BaSiClF$_5$ (space group I4mm) was studied in DFT-LDA (remark: doubtful: the cell and its end members may not have kept one structure), where its ΔH$_{mix}$ relative to BaSiF$_6$ (Fm$\bar{3}$m) and BaSiCl$_6$ (Fm$\bar{3}$m) equals -10.73 meV/atom.